Compound	Symmetry	System	Theory	Surface energy [J/m2]
NaMgAlB26C6N20	#143	(0001) surface	r²SCAN	0.10
Sr3Ca3RhPd2	P-62m	(11-20) surface	r²SCAN+rVV10	0.66